{"compound": "amorphous InGaZnO₄ quenched at 270 K/ps", "system": "Zn atom (bonded to 4 O; 3.61 Å from the defect) at interstitial H (charge -1; as H on metal; nearest metals Zn at 1.7 Å, In at 1.9 Å, Ga at 2.9 Å, In at 3.1 Å and Ga at 3.5 Å)", "method": "HSE06 on r2SCAN geometries", "remark": "such values missed their lab check; a learned potential made the glass; usually not the lowest form at this charge; includes a lasting rearrangement of the glass", "⁶⁷Zn NQCC (C_Q) [MHz]": 43.0}